Calculated properties

tetragonal (P42/nmc) ZrO2 with Ca on 3.12% of the cation sites and compensating vacancies on 1.56% of the O sites, clamped to the polar phase's (111) plane at +1% biaxial strain, in its own lowest orientation, one quasi-random Zr31CaO63 cell; DFT-LDA (remark: the same calculation in r2SCAN+rVV10 missed its lab check); mean static permittivity (at fixed strain) 43.4; static permittivity normal to the film (at fixed strain, with its fourfold axis at about 55° to the film's normal) 33.2; lowest principal static permittivity (at fixed strain) 21.1; middle principal static permittivity (at fixed strain) 43.8; highest principal static permittivity (at fixed strain) 65.4